Simulation summary

crystal; space group; case; functional; remark; result
Nb4CrN5; I4/m; (110) surface, 9.7 Å film; v2-sregTM; -; net spin moment 0.3 Bohr magnetons per atom
Hf2TiO6; P42/mnm; (001) surface, 4.7 Å film; r²SCAN+D3(BJ); -; EA 1.8 eV
Mg3Sc3Y (0001) surface; P63/m; slab thickness = 13.1 Å; HSE03; -; calculated bandgap 0.0 eV
Cu2LaNi; R3m; -; DFT-r2SCAN; -; mean atomic volume 18 A^3/atom
Ge3Ti4W (101) surface; I4/mcm; slab thickness = 11.3 Å; DFT-HSE06; doubtful: it includes the strain energy of another functional's geometry; surface energy σ 2.1 J/m^2
Sn4BiTe5; R-3m; neutral Bi-on-Te antisite (site 3 of 3), 30-atom cell; DFT-HSE06; -; average DOS within approximately ±0.4 eV of the Fermi level 0.359 states/eV per atom
TiNb4; C2/m; (100) surface, 13.4 Å film; WC; -; average DOS within approximately ±0.2 eV of the Fermi level 1.388 states/eV per atom
CaC4O4; I41/amd; -; DFT-PBEsol; -; calculated bandgap 3.8 eV
CuSbS; Pnma; (010) surface, 5.9 Å film; r²SCAN+D3(BJ); -; EA 4.4 eV
IrPdSi2 (001) surface; P21/m; slab thickness = 12.1 Å; DFT-PBEsol; -; average DOS within approximately ±0.2 eV of the Fermi level 0.332 states/eV per atom
FeGa4IrY2 (010) surface; Amm2; slab thickness = 8.4 Å; DFT-r2SCAN; not the ground state; "mean distance to the closest neighbouring atom 2.643 Å; geometric slab thickness excluding atomic radii 6.506 Å; minimum atomic pair distance r_min 2.531 Å"
Hf5Sb2Sn; I4/mcm; -; DFT-r2SCAN; -; E_form -0.5 eV/atom